Calculated properties

At the PET-OMat-S (machine-learned potential) level, FeCo2Ni [P4/mmm] (on the lattice of WCo2Ni) shows a shear modulus (Hill average) of 60.41 GPa, a Young's modulus (Hill average) of 160.2 GPa, an elastic constant C11 of 203.3 GPa, an elastic constant C12 of 113.2 GPa, an elastic constant C13 of 142.5 GPa and an elastic constant C33 of 181.6 GPa.